r2SCAN shifted to the HSE06 gap predicts that double perovskite ZrMgLa₂O₆ has a direct absorption edge (α = 1 μm⁻¹) of 6.01 eV, a calculated absorption threshold measured from the band-gap energy of 0.07 eV, a direct absorption edge (α = 10 μm⁻¹) of 6.23 eV, an α_direct at λ = 589 nm of 0.00 per μm and a theoretical maximum power conversion efficiency of a 0.5 μm thick solar cell from direct absorption of 0.0 %. r2SCAN+U gives Cr₃Zn₂O₈ (P-1, No. 2) a mean Bader atomic volume of zinc of 10.5 Å3, a mean Bader atomic volume of chromium of 6.8 Å3 and a mean Bader atomic volume of oxygen of 12.0 Å3. r2SCAN gives Zn₃Li₄KF₁₂ (Im-3, No. 204) a spontaneous magnetization of 0.056 T and a P(EF) of -100 %. r2SCAN gives TiCu₃FrS₄ (P2₁/m, No. 11) a copper 3d occupation number per atom of 9.7, a Cu 3d-band center vs. VBM (occupied states) of -2.18 eV, a titanium 3d occupation number per atom of 2.8, a Ti 3d-band center vs. VBM (occupied states) of -2.77 eV, a sulfur 3p occupation number per atom of 4.9 and a S 3p-band center vs. VBM (occupied states) of -3.44 eV. r2SCAN+rVV10 predicts that Sb2OSeS (C2/m) has a K0 of 30 GPa. r2SCAN predicts that Al₄Pt₂La (Pnma, No. 62) has an electric field gradient Vzz at La of 5.01 ×10²¹ V/m², a quadrupole asymmetry parameter for lanthanum of 0.35, an unsigned quadrupole coupling constant (QCC) of La of 25.0 MHz and a frequency of the uppermost La NQR line of 5.28 MHz. r2SCAN+rVV10 predicts that CdTlKGeTe₄ (I222, No. 23) has a density-of-states mass of conduction electrons of 0.86 m₀, an effective conduction band density of states (300 K) of 2e+19 cm^-3, a CB1–CB2 separation of 1.56 eV, an effective mass (holes) of 0.82 m₀, a hole density-of-states effective mass of 2.8 m₀ and a valence band effective density of states Nv at 300 K of 1.2e+20 cm^-3. HSE06 gives ZrTeSe₂ (P2₁/m, No. 11) a calculated energy gap of 0.32 eV. r2SCAN predicts that Al₂FeTa₃C (Fd-3m, No. 227) has a G-modulus of 159 GPa, an elastic modulus (E) of 381 GPa, a Poisson ratio (ν) of 0.20, a volumetric mass density of 11.4 g/cm^3, a bulk modulus of elasticity of 208 GPa and a universal elastic anisotropy index of 0.00. r2SCAN+rVV10 shifted to the HSE06 gap predicts that C₄H₈ClF₂NO₂ (P2₁/c, No. 14) has a direct absorption edge (α = 1 μm⁻¹) of 6.31 eV, a calculated absorption threshold measured from the band-gap energy of 0.09 eV, a direct absorption edge (α = 10 μm⁻¹) of 7.90 eV, an α_direct at λ = 589 nm of 0.00 per μm and a theoretical maximum power conversion efficiency of a 0.5 μm thick solar cell from direct absorption of 0.0 %. r2SCAN gives Cs2Sr2PuO6 (C2/m) a formation enthalpy of -2.62 eV atom⁻¹. r2SCAN gives Sr7Ge3N2 (Cmmm) a mean Bader atomic volume of strontium of 20.9 Å3, a mean Bader atomic volume of germanium of 46.4 Å3 and a mean Bader atomic volume of nitrogen of 20.2 Å3. r2SCAN+rVV10 gives InCdBr₃ (Pnma, No. 62) a hole mass along the a-axis of 0.72 m₀, a hole effective mass along [010] of 1.2 m₀ and a mh* along c of 5.8 m₀. r2SCAN+rVV10 gives Bi₃Y₂La (P-3m1, No. 164) an unscreened plasma frequency of 1.81 eV, a vF,rms of 6.10 ×10⁵ m/s, a product of resistivity and mean free path of 93.0 ×10⁻¹⁶ Ω m², a ħω_p,min of 1.80 eV, a ħω_p (max) of 1.82 eV and a ρλ along the most favorable axis of 92.7 ×10⁻¹⁶ Ω m². r2SCAN gives AlCr₂B₂ (P4/mbm, No. 127) an unscreened Drude plasma frequency ħω_p of 3.42 eV, a minimum Drude plasma frequency over polarization directions of 2.11 eV, an energy of the lowest-lying plasmon of 23.88 eV, an opaque-surface solar absorptance α_sol of 47 %, a daylight transmittance of a 10 nm film of 17 % and a bandwidth of hyperbolic dispersion of 0.00 eV. r2SCAN gives PdHfGe (P-62m, No. 189) a V/N of 16.9 Å³ per atom. HSE06 gives FrKMnBr4 (P21/m) a calculated energy gap of 4.59 eV. r2SCAN+rVV10 shifted to the HSE06 gap predicts that AcH2Br (P-3m1) has a refractive index for 589 nm light polarised normal to the c axis of 2.14 and a nc(589 nm) of 2.08. r2SCAN gives Sc4Ag2ZnGa (R-3m) a formation enthalpy of -0.41 eV atom⁻¹. r2SCAN gives GaInCo₂Fe₂Ti₂ (P-4m2, No. 115) a mean Bader atomic volume of titanium of 9.9 Å3, a mean Bader atomic volume of iron of 14.1 Å3, a mean Bader atomic volume of cobalt of 14.4 Å3, a mean Bader atomic volume of indium of 16.8 Å3 and a mean Bader atomic volume of gallium of 13.9 Å3. r2SCAN+rVV10 gives C₁₁H₁₃FN₂O₅ (P-1, No. 2) a mean Bader atomic volume of carbon of 7.3 Å3, a mean Bader atomic volume of hydrogen of 5.2 Å3, a mean Bader atomic volume of oxygen of 16.4 Å3, a mean Bader atomic volume of nitrogen of 12.1 Å3 and a mean Bader atomic volume of fluorine of 16.2 Å3. r2SCAN gives Sr3Ga8Al3 (Immm) a formation enthalpy of -0.37 eV atom⁻¹. r2SCAN+U gives VCr₃Li₄O₈ (P2/m, No. 10) a nearest-neighbour Cr–O distance of 1.99 Å, a nearest-neighbour V–O distance of 2.01 Å and a nearest-neighbour Li–O distance of 2.10 Å. r2SCAN predicts that RuO₃ (ruthenium trioxide) (P6₃22, No. 182) has a net magnetization of 0.00 μ_B/atom. r2SCAN gives Sr2Au12Zn5 (R-3m) a density of states at the Fermi energy of 0.33 per eV per atom. r2SCAN gives InPu (P4/mmm, No. 123) an electric field gradient Vzz at In of -16.3 ×10²¹ V/m², a quadrupole asymmetry parameter for indium of 0.00, an unsigned quadrupole coupling constant (QCC) of In of 304 MHz and a frequency of the uppermost In NQR line of 50.7 MHz. r2SCAN gives Al₂CdB₂₈ (P1, No. 1) a cadmium 4d occupation number per atom of 9.9, a Cd 4d-band center vs. VBM (occupied states) of -9.14 eV, an aluminum 3p occupation number per atom of 1.3, an Al 3p-band center vs. VBM (occupied states) of -7.69 eV, a boron 2p occupation number per atom of 2.4 and a B 2p-band center vs. VBM (occupied states) of -4.93 eV. r2SCAN predicts that Al₂Ir₂Ni₂MnTi (P-4m2, No. 115) has a Fermi-level DOS projected onto Ti 3d orbitals (per eV per Ti atom) of 0.56, a Fermi-level DOS projected onto Mn 3d orbitals (per eV per Mn atom) of 0.28, a Fermi-level DOS projected onto Ni 3d orbitals (per eV per Ni atom) of 0.43, a Fermi-level DOS projected onto Ir 5d orbitals (per eV per Ir atom) of 0.27 and a Fermi-level DOS projected onto Al 3p orbitals (per eV per Al atom) of 0.26. r2SCAN+rVV10 predicts that GdAtBr₂ (C2/m, No. 12) has a density-of-states mass of conduction electrons of 46 m₀, an effective conduction band density of states (300 K) of 7.8e+21 cm^-3, an energy separation to the next conduction band of the same spin of 0.02 eV, an effective mass (holes) of 1.7 m₀, a hole mass mh along the layers of 2.1 m₀ and a hole density-of-states effective mass of 2.1 m₀. r2SCAN predicts that Sr₅Si₂N₆ (C2/c, No. 15) has a G-modulus of 41.7 GPa, an elastic modulus (E) of 108 GPa, a Poisson ratio (ν) of 0.30, a volumetric mass density of 4.45 g/cm^3, a bulk modulus of elasticity of 87.5 GPa and a universal elastic anisotropy index of 0.85. HSE06 predicts that Ce₂N₂S (P-3m1, No. 164) has a calculated direct gap Eg^dir of 2.08 eV and a bandgap calculated with spin–orbit coupling (SOC) of 1.96 eV. r2SCAN gives Ga₃ZnPt₂ (Pmc2₁, No. 26) a G-modulus of 49.3 GPa, an elastic modulus (E) of 132 GPa, a Poisson ratio (ν) of 0.34, a volumetric mass density of 11.9 g/cm^3, a bulk modulus of elasticity of 131 GPa and a universal elastic anisotropy index of 1.6.